DFT results

formula, case, functional, remark, result
Si(111) with one H on each top Si atom, "etch step H(g) → H (on the site's own Si), with the surface's Si-Si (the named bond) parted, which frees SiH2(OH)2 (the first reaction of H• near the Si-Si back bond of (*Si)SiH(OH)2), 1.15 nm² slab cell", transition-state theory on HSE06-D3(BJ)//r2SCAN+rVV10 with a CCSD(T) cluster correction, this method missed its lab check on barriers; another bond may react more easily; semilocal DFT tends to lower or remove radicals' barriers, "log10 r (r in s⁻¹ per free site) from the gas phase at 1 Torr, 25 °C -1.6; log10 r (r in s⁻¹ per free site) from the gas phase at 1 Torr, 250 °C 1.1; log10 r (r in s⁻¹ per free site) from the gas phase at 1 Torr, 600 °C 2.6"
otherwise H-covered Si(001)-2×1, "reaction AsH3(g) → AsH2* + H* (dissociative adsorption; AsH2 goes to the Si atom and H to the Ge atom) at the two atoms of one dimer (bare Si and bare Ge), 2.36 nm² cell", transition-state theory on rev-vdW-DF2//r2SCAN+rVV10, r2SCAN+rVV10 missed its lab check on barriers, "log10 r (r in s⁻¹ per free site), from the gas phase at 1 Torr and 400 °C 3.4; log10 r (r in s⁻¹ per free site), from the gas phase at 1 Torr and 600 °C 3.2; log10 r (r in s⁻¹ per free site), from the gas phase at 1 Torr and 800 °C 3.1; log10 r (r in s⁻¹ per free site), from the gas phase at 1 Torr and 1000 °C 3.1; log10(k/s⁻¹) from the adsorbed state at 400 °C 8.7; log10(k/s⁻¹) from the adsorbed state at 600 °C 9.6"
α-cristobalite SiO2(101) with an F coverage of 4.9 nm⁻², "ligand transfer F* + Hacac → acac* + HF, which hands acac to a top Si atom (originally bonded to 3 O and 1 F), 1.63 nm² slab cell", transition-state theory on ωB97M-V//r2SCAN+rVV10, r2SCAN+rVV10 missed its lab check on barriers; the products lie above the transition state, "log10 r (r in s⁻¹ per free site) from the gas phase at 1 Torr, 150 °C -8.4; log10 r (r in s⁻¹ per free site) from the gas phase at 1 Torr, 250 °C -6.9; log10 r (r in s⁻¹ per free site) from the gas phase at 1 Torr, 350 °C -5.8; log10(k/s⁻¹) from the adsorbed state at 150 °C -2.0; log10(k/s⁻¹) from the adsorbed state at 250 °C 0.6; log10(k/s⁻¹) from the adsorbed state at 350 °C 2.4"
H-terminated Ge(111) (one H per surface Ge atom), "etch step (*Ge)2GeF2 + HF(g) → (*Ge)GeF3 + *GeH (HF breaking the Ge-Ge back bond; once the site has reacted with 1 HF), A_cell = 1.25 nm²", transition-state theory on rev-vdW-DF2//r2SCAN+rVV10, r2SCAN+rVV10 missed its lab check on barriers, log₁₀ of the barrier-crossing rate (s⁻¹ per free site) from the gas phase at 25 °C and 1 Torr -15.7; log₁₀ of the barrier-crossing rate (s⁻¹ per free site) from the gas phase at 250 °C and 1 Torr -7.8; log₁₀ of the barrier-crossing rate (s⁻¹ per free site) from the gas phase at 600 °C and 1 Torr -3.4; log10(k/s⁻¹) for barrier crossing from the adsorbed state at 25 °C -12.0; log10(k/s⁻¹) for barrier crossing from the adsorbed state at 250 °C -1.6; log10(k/s⁻¹) for barrier crossing from the adsorbed state at 600 °C 3.9
otherwise H-covered 4H-SiC(000-1), "reaction C2H4(g) → C2H4* (addition to dangling bonds; one C atom bonds to the bare site) at a bare C atom, a neighbouring C bears H, 0.98 nm² cell", transition-state theory on HSE06-D3(BJ)//r2SCAN+rVV10, r2SCAN+rVV10 missed its lab check on barriers, "log10 r (r in s⁻¹ per free site), from the gas phase at 1 Torr and 1100 °C 3.1; log10 r (r in s⁻¹ per free site), from the gas phase at 1 Torr and 1350 °C 3.2; log10 r (r in s⁻¹ per free site), from the gas phase at 1 Torr and 1600 °C 3.2"